DFT results

Crystal; Space group; Functional; Result; lab value
Cu4Si; I4/m; r2SCAN meta-GGA; "ρ 8.13 g/cc; decomposition energy ΔEd (compound minus competing phases) 32 meV atom⁻¹; cohesive energy per atom 4.10 eV atom⁻¹; N(EF) 0.24 per eV per atom"; Cu4Si (phase not stated): density 7.53 g/cm³
GeW₁₈O₃₈; P3; r²SCAN+U; ρ 10.64 g/cc; -
Co₇Ni; P6̄m2; r2SCAN meta-GGA; "ρ 9.21 g/cc; decomposition energy ΔEd (compound minus competing phases) 19 meV atom⁻¹; cohesive energy per atom 4.71 eV atom⁻¹; N(EF) 0.74 per eV per atom"; -
Mo₂O₃(PO₄)₂; Fmm2; r2SCAN meta-GGA; "ρ 3.47 g/cc; decomposition energy ΔEd (compound minus competing phases) 24 meV atom⁻¹; cohesive energy per atom 5.45 eV atom⁻¹"; -